With rev-vdW-DF2 on r2SCAN+rVV10 geometries, we obtain for the reaction Si-C + HCl → Si-Cl + H-C of one molecule with one Si-C bond in hydrogenated amorphous silicon carbon nitride (SiCN:H) with 39 at.% H (model composition Si36N22C28H54) (one representative site, d(Si–C) = 1.87 Å, attacked Si bound to 1 N + 3 C, leaving C to 2 H + 2 Si, ∠Si–C–X = 105°, 113°, 117°) (remark: the same calculation in r2SCAN+rVV10 missed its lab check on reaction energies; the glass is a bond-switching model) an overall reaction energy from the free gas molecule and guest-free glass to the product (negative if downhill) of -0.05 eV.

With r2SCAN+rVV10//rev-vdW-DF2, we obtain for the reaction SiCl2I* → SiClI* + Cl* on Si-terminated IrSi(011) (axes b < a < c) (remark: not checked against measurements) a reaction energy relative to isolated adsorbed species, without coadsorbate interactions of -0.85 eV.

Calculations on the reaction O-[C4H12NSi]* + HfCp(OMe)3 → O-Hf(C5H5)(OMe)2* + [C4H12NSi]OMe (HfCp(OMe)3 = (cyclopentadienyl)trimethoxohafnium) at a full inhibitor layer of bis(dimethylamino)dimethylsilane (bound by SiMe2(NMe2)2 + H* → SiC4H12N* + C2H7N; 1.7 per nm²) on amorphous HfO2 with 6.7 OH/nm² (1.19 nm² supercell) with optB88-vdW//r2SCAN+rVV10 (remark: not checked against measurements; one patch of a glass that a learned potential made) yield an energy change of reaction from isolated reactants to adsorbed products of -0.21 eV and a net reaction energy with reactants and products at infinite separation of 0.10 eV.

With optB88-vdW//rev-vdW-DF2, we obtain for the reaction AlCl3* → AlCl2* + Cl* on Al/Rh-terminated RhAl(110) (remark: this method puts whole depositions too far uphill) a reaction energy relative to isolated adsorbed species, without coadsorbate interactions of -0.12 eV.

Calculations on the reaction Al-N + H2O → Al-OH + H-N of one molecule with one Al-N bond in amorphous Al3O3N (lowest found in a search over such bonds) with r2SCAN+rVV10 (remark: this method missed its lab check on reaction energies; a learned potential made the glass; the search is unsure in glasses with a metal; the attacked bond doesn't fully break) yield an overall reaction energy from the free gas molecule and guest-free glass to the product (negative if downhill) of -1.28 eV.

Calculations on the reaction Ir(hfac)* → Ir(CF3C(O)CC(CF3)O)* + H* on Ir(111) (hfac: hexafluoroacetylacetonate) with rev-vdW-DF2 (remark: this method puts whole depositions too far uphill) yield a reaction energy relative to isolated adsorbed species, without coadsorbate interactions of 0.00 eV.

With optB88-vdW//rev-vdW-DF2, we obtain for Al(C2H5)3F* → Al(C2H5)3* + F* on the Al-terminated Al3Ta(110) surface (remark: this method puts whole depositions too far uphill) a reaction energy relative to isolated adsorbed species, without coadsorbate interactions of 0.26 eV.

With optB88-vdW//rev-vdW-DF2, we obtain for WOF2(a) → WF2(a) + O(a) on the Si-terminated (112) face of the tetragonal polymorph of WSi2 (remark: this method puts whole depositions too far uphill; the surface itself rearranges) a reaction energy relative to isolated adsorbed species, without coadsorbate interactions of -0.22 eV.

Calculations on CH3C(O)NCH2(ads) → CH3C(O)NCH(ads) + H(ads) on the Cu(111) surface with rev-vdW-DF2 (remark: not checked against measurements) yield a reaction energy relative to isolated adsorbed species, without coadsorbate interactions of 0.77 eV.

With r2SCAN+rVV10//rev-vdW-DF2, we obtain for MoOI4* dissociation to MoI4* and O* on Mo/Si-terminated t-MoSi2(110) (remark: this method puts whole depositions too far uphill) a reaction energy relative to isolated adsorbed species, without coadsorbate interactions of -0.80 eV.

Calculations on the elementary step CH3C(C)O* + O* → CH2C(C)O* + OH* on Ru(10-15) with rev-vdW-DF2 (remark: not checked against measurements) yield a reaction energy relative to isolated adsorbed species, without coadsorbate interactions of 0.04 eV.

With rev-vdW-DF2//r2SCAN+rVV10, we obtain for the reaction O-H* + HfCp2Cl2 → O-Hf(C5H5)2Cl* + HCl (HfCp2Cl2 = dichlorobis(cyclopentadienyl)hafnium) at a full inhibitor layer of (dimethylamino)trimethylsilane (bound by SiMe3(NMe2) + H* → SiC3H9* + C2H7N; 2.8 per nm²) on amorphous SiO2 with 4.1 OH per nm² (1.45 nm² cell) (remark: not checked against measurements; one patch of a glass that a learned potential made; the slab has a lower form) an energy change of reaction from isolated reactants to adsorbed products of 2.50 eV and a net reaction energy with reactants and products at infinite separation of 2.36 eV.